First-principles data

PbGe3 in P-4m2, neutral Ge vacancy (next to 2 Ge and 2 Pb), 32-atom cell / PBEsol / average outward displacement of the defect's nearest neighbors: -0.428 Å / displacement d$_{max}$ of the most displaced host atom: 0.633 Å
Ag6GaAl in P4/mmm, neutral Ag-on-Al antisite, 32-atom cell / r2SCAN / average outward displacement of the defect's nearest neighbors: 0.030 Å / displacement d$_{max}$ of the most displaced host atom: 0.066 Å
orthorhombic Ga$_{3}$K in F222, V$_{K}$ (q = 0) (16-fold site), calculated in a cell of 24 atoms / PBEsol / average outward displacement of the defect's nearest neighbors: -0.072 Å / displacement d$_{max}$ of the most displaced host atom: 0.316 Å
monoclinic Zn$_{2}$Cd$_{2}$Se$_{3}$Te in Pm, Cd$_{Te}$ (q = 0) (next to 1 Cd and 3 Zn), calculated in a cell of 32 atoms / r2SCAN / average outward displacement of the defect's nearest neighbors: 0.023 Å / displacement d$_{max}$ of the most displaced host atom: 0.812 Å
rhombohedral Co$_{3}$VZr$_{2}$ in R$\bar{3}$m, Vac$_{V}$ (q = 0), calculated in a cell of 24 atoms / PBEsol / average outward displacement of the defect's nearest neighbors: 0.011 Å / displacement d$_{max}$ of the most displaced host atom: 0.050 Å
Co2Ni2Si3Ge5 in Cm, neutral Ge vacancy (next to 2 Co, 2 Ge, 2 Ni and 5 Si), 36-atom cell / r2SCAN / average outward displacement of the defect's nearest neighbors: 0.025 Å / displacement d$_{max}$ of the most displaced host atom: 0.509 Å
trigonal Zn$_{6}$Ca$_{2}$Si$_{3}$ in P31m, V$_{Zn}$ (q = 0) (4-fold site), calculated in a cell of 33 atoms / PBEsol / average outward displacement of the defect's nearest neighbors: -0.158 Å / displacement d$_{max}$ of the most displaced host atom: 0.183 Å
CaLaN4 in C2, neutral La vacancy, 24-atom cell / r2SCAN / average outward displacement of the defect's nearest neighbors: 0.078 Å / displacement d$_{max}$ of the most displaced host atom: 0.164 Å